Calculated properties

| compound | space group | case | functional | result |
|---|---|---|---|---|
| Pt$_{3}$CoGeSi$_{3}$ | Pm | biaxial ε$_{∥}$ = -1%, (001) plane | rev-vdW-DF2 | N(E) within ~0.2 eV of E$_{F}$ 0.291 states/eV per atom |
| KLiSO | P3m1 | - | SevenNet-0 (machine-learned potential) | heat of formation -0.99 eV/atom |
| MnFe$_{2}$ | P$\bar{3}$m1 | biaxial ε$_{∥}$ = -1.5%, (0001) plane | LDA | N(E) within ~0.2 eV of E$_{F}$ 1.543 states/eV per atom; avg. Fermi velocity v$_{F}$ 3.117 10⁵ m/s; energy relative to the unstrained structure 11.16 meV/atom; average in-plane stress (tensile positive) -12.29 GPa |
| Hf2ZrS6 | R-3 | +1.5% biaxial strain in the (0001) plane | PBE+D3(BJ) | directionally averaged hole effective mass (harmonic mean) 0.663 m_0; energy relative to the unstrained structure 4.715 meV/atom; average in-plane stress (tensile positive) 2.369 GPa |
| ordered Al$_{0.75}$In$_{0.25}$P | P$\bar{4}$3m | uniaxially strained by -1% along [001] | PBEsol | calculated E$_{g}$^dir 1.558 eV |
| ordered Ge$_{0.5}$Si$_{0.5}$O$_{2}$ | C2 | - | LDA | V/N 14.3 Å^3/atom |
| B1 ErAs | - | - | PW91 | net magnetization 1.41 μB per atom |
| ordered Cd$_{0.5}$Zn$_{0.5}$Te | P3m1 | biaxial ε$_{∥}$ = -3%, (0001) plane | PBEsol | cell length a 4.278 Å; lattice constant c 7.451 Å; ρ 6.089 g/cc; avg. NN distance r$_{NN}$ 2.647 Å; minimum first-shell coordination distance d$_{min}$ of Te 2.614 Å; d$_{max}$ from Te to its first coordination shell 2.773 Å |